Calculated properties

- bare TiN(100), reaction [C4H9S]* + RuCpEt(CO)2 → [C4H9S]Ru(C5H5)Et(CO)* + CO (RuCpEt(CO)2 = dicarbonyl(cyclopentadienyl)(ethyl)ruthenium) at a full inhibitor layer of butanethiol (bound by BuSH → C4H9S* + ½ H2; 5.6 per nm²), less one molecule per cell,, 1.78 nm² cell, gas at 10 Pa: transition-state theory on rev-vdW-DF2//r2SCAN+rVV10 (remark: not checked against measurements; a higher saddle may lie on the way; from a constrained structure, not a true saddle; the reference layer relaxed to a lower form; with estimated vibrations) log10 of the reaction probability per collision (250 °C) -35.8
- amorphous HfO2 with 6.7 OH per nm², reaction [C4H9S]* + Y(MeCp)3 → MeCp* + [C4H9S]Y(MeCp)2 (Y(MeCp)3 = tris(methylcyclopentadienyl)yttrium) at a full inhibitor layer of butanethiol (bound by BuSH + OH* → C4H9S* + H2O; 3.3 per nm²), 1.19 nm² cell, gas at 10 Pa: transition-state theory on r2SCAN+rVV10 (remark: not checked against measurements; from a constrained structure, not a true saddle; one patch of a glass that a learned potential made; with estimated vibrations) log10 of the reaction probability per collision (250 °C) -10.8